PET-OMat-S (machine-learned potential) predicts that ZnAl6SiN8 (Pm) has a lowest ω_opt(Γ) (< 0 if imaginary) of 165.6 cm⁻¹.

r2SCAN+rVV10 predicts that N2STi2 (Cmc21) has a calculated Eg of 1.62 eV.

DFT-r2SCAN predicts that LaMnGa2 (P4/mmm) has an electronic DOS in a window of about ±0.2 eV centered on the Fermi energy of 0.454 states/eV per atom, an average electron speed at the Fermi level of 4.466 10⁵ m/s, a spin polarization near EF of -20.13 % and a highest spin magnetic moment among all atomic sites of 3.726 μB.

DFT-PBE predicts that AlO8VZn4 (P2/m) has a calculated minimum direct band gap of 0.580 eV.